Simulation summary

r2SCAN meta-GGA run on ScIrH3 (Cmcm, #63) finished: ε′(633 nm) = 10, imaginary part of the dielectric constant at a wavelength of 633 nm = 3.4